Simulation summary

GGA-PBEsol predicts that the (10-11) surface of Yb5Si3 (P63/mcm) (11.9 Å film) has a specific surface energy of 1.00 J/m2. optB88-vdW predicts that monoclinic AlGaNSb (#9) (remark: doubtful: it includes the strain energy of another functional's geometry) has an E_f of -0.35 eV per atom. GGA-PBEsol predicts that a (001) film of MgSbZr (around 7 Å in thickness, indices relative to the ordered structure's axes) has a D(E) averaged from about 0.2 eV below to about 0.2 eV above EF of 0.544 states/eV per atom. PBEsol+DMFT predicts that Ti at the Si position in thortveitite-type In2O7Si2 (on 1 of 6 sublattice sites) has a maximum PM-phase persistent d-shell moment of 0.000 Bohr magnetons and a max. d-shell μ_inst of 1.198 Bohr magnetons.